Formula & Symmetry & Theory & min. optical phonon freq. at Γ (imag. as negative) [cm^-1] \\
\hline
TaAuAl & No. 129 & PET-OMat-S (machine-learned potential) & 59.16 \\
BaZnInGa$_2$ & No. 44 & PET-OMAD-S (machine-learned potential) & 62.01 \\
Fe$_2$Pd$_8$Ag & No. 12 & PBEsol & 95.84 \\
Sc$_2$SbS & No. 160 & PBEsol & 126.1 \\
BaSrBiF$_2$ & No. 107 & LDA & 68.98 \\
RaCoO$_6$At & No. 149 & PBEsol & 74.61 \\
Hf$_5$Mn$_4$Ga & No. 123 & PBEsol & 36.28 \\
MoIr$_5$ & No. 12 & PBEsol & 122.7 \\
InAl$_3$As$_2$Sb$_2$ & No. 160 & MACE-MPA-0+D3(BJ) (machine-learned potential) & 38.65 \\
CdHg2Zn2Te5 & R3m & PBEsol & 18.41 \\
Cu$_3$ZnAl$_2$ & No. 74 & PET-OMAD-S (machine-learned potential) & -49.79 \\
ScPtNiGa & No. 186 & PBEsol & 70.62 \\
Sr$_2$SiF$_8$ & No. 12 & PET-MAD-S 1.6 (machine-learned potential) & 86.13 \\
CoTi$_2$Si$_2$ & No. 127 & PBEsol & 137.3 \\
La$_2$Ir$_2$Pt$_2$P$_3$ & No. 119 & PET-MAD-S 1.6 (machine-learned potential) & 57.32 \\
V$_2$In & No. 139 & PET-OMAD-S (machine-learned potential) & 158.0 \\